First-principles data

Crystal  Symmetry  Theory  Result
Cd2MgSe2S  Cmc21  an optimally tuned hybrid (PBE-based)  tuned short-range exact-exchange admixture 36.2 %; mean-square spread of the Wannier orbital chosen for optimal tuning 2.67 Å²
In4Mg6Sr  P-6m2  r²SCAN+rVV10  enthalpy of formation -0.23 eV atom⁻¹